{"formula": "protonolysis reaction TiF4(g) + HCOOH(g) → Ti(HCOO)F3(g) + HF(g)", "xc": "transition-state theory with Eckart tunneling on CCSD(T)//ωB97X-D3(BJ)", "remark": "the same calculation in ωB97M-V missed its lab check on rates; its basis overbinds saddles with such heavy atoms, so the barrier is probably too low", "log10 of the rate constant in cm³ molecule⁻¹ s⁻¹ (100 °C, high-pressure limit)": -16.8, "log10 of the rate constant in cm³ molecule⁻¹ s⁻¹ (200 °C, high-pressure limit)": -16.1, "log10 of the rate constant in cm³ molecule⁻¹ s⁻¹ (300 °C, high-pressure limit)": -15.6, "log10 of the rate constant in cm³ molecule⁻¹ s⁻¹ (400 °C, high-pressure limit)": -15.3}
{"formula": "gaseous RuH3", "case": "name: ruthenium trihydride", "xc": "binary-encounter-Bethe (BEB) theory on Hartree-Fock orbitals with an ωB97M-V threshold", "remark": "not checked against measurements; Hartree-Fock's electronic state may differ from DFT's", "peak total electron-impact ionization cross section [Å²]": 7.11, "electron energy at the peak of the ionization cross section [eV]": 68}
{"formula": "reaction (MeCp)* → cyclo[C(CH2)CHCHCHCH]* + H* on Ir(111)", "xc": "optB88-vdW//rev-vdW-DF2", "remark": "not checked against measurements", "reaction energy (each species adsorbed separately) [eV]": -0.43}
{"formula": "ZrO2 (polar orthorhombic Pca2₁) doped with Mg on 9.38% of the cation sublattice and charge-balanced by vacancies on 4.69% of O sites", "case": "stress-free, one Zr29Mg3O61 SQS, monodomain, 1 = long axis, 3 = polarization direction with fluorite as the nonpolar reference", "xc": "r²SCAN", "remark": "not checked against measurements; a more distorted form of the stress-free polar phase is lower", "piezoelectric constant d31 [pm/V]": 0.5, "piezoelectric constant d32 [pm/V]": -2.8, "piezoelectric constant d15 [pm/V]": 2.0, "piezoelectric constant d24 [pm/V]": 15.0}